Al3InZn2O8 (Cm) | PW91 (remark: doubtful: it includes the strain energy of another functional's geometry) | E_form: -2.28 eV atom⁻¹
TaTe2 (tantalum ditelluride) (Pa-3) | r2SCAN+rVV10 (remark: doubtful: it includes the strain energy of another functional's geometry) | E_form: 0.01 eV atom⁻¹
NiPtRu2 (P2/m) | optB88-vdW | E_form: 0.11 eV atom⁻¹
CdPbSeTe (P3m1) | r²SCAN (remark: doubtful: it includes the strain energy of another functional's geometry) | E_form: -0.47 eV atom⁻¹
AlBiLa2O6 (P4/mmm) | PBEsol | E_form: -2.38 eV atom⁻¹
PbSi3CGe3 (Pmm2) | PBEsol | E_form: 0.29 eV atom⁻¹
La3Ge7 (Cmmm) | r2SCAN+rVV10 (remark: doubtful: it includes the strain energy of another functional's geometry) | E_form: -0.57 eV atom⁻¹
ScSbSe2Te (R3m) | LDA | E_form: -0.85 eV atom⁻¹
RbGeBr2I (P4/mmm) | PBE | E_form: -1.08 eV atom⁻¹
TaTi2HfO8 (Imm2) | WC (remark: doubtful: it includes the strain energy of another functional's geometry) | E_form: -3.24 eV atom⁻¹
In2SeS (P-6m2), ordered P-6m2 structure with 0% unlike-atom pairs | PBE+D3 (remark: doubtful: it includes the strain energy of another functional's geometry) | E_form: -0.57 eV atom⁻¹
IrRuCr6N2 (P4/mmm) | r²SCAN (remark: doubtful: it includes the strain energy of another functional's geometry) | E_form: -0.08 eV atom⁻¹
Sn2CuAu (R3) | LAK (remark: doubtful: it includes the strain energy of another functional's geometry) | E_form: 0.08 eV atom⁻¹
Ga2InYO6 (P-3m1) | vdW-DF | E_form: -2.33 eV atom⁻¹
VInP2Br2 (P-6m2) | PET-OMat-S (machine-learned potential) (remark: doubtful: it includes the strain energy of another functional's geometry) | E_form: -0.36 eV atom⁻¹
Co6Mn (Cmcm) | PET-OMat-S (machine-learned potential) | E_form: 0.23 eV atom⁻¹
Pb4SSe3 (Pmm2) | rev-vdW-DF2 | E_form: -0.59 eV atom⁻¹
Bi2CdSb2Te7 (P3m1) | rev-vdW-DF2 | E_form: -0.20 eV atom⁻¹
Ge2SSe (R-3m) | LDA | E_form: -0.35 eV atom⁻¹
BeCd5S3Se3 (P3m1) | r²SCAN | E_form: -0.78 eV atom⁻¹
Ti2AgLaO6 (P4/mmm) | MACE-MPA-0+D3(BJ) (machine-learned potential) | E_form: -2.93 eV atom⁻¹
Pb2HfZrO6 (P4/mmm) | PBEsol | E_form: -2.55 eV atom⁻¹
Ni3IrSi8 (P4/mmm) | PW91 (remark: doubtful: it includes the strain energy of another functional's geometry) | E_form: -0.38 eV atom⁻¹
CoAuNi2Si4 (Pm) | r²SCAN (remark: doubtful: it includes the strain energy of another functional's geometry) | E_form: -0.28 eV atom⁻¹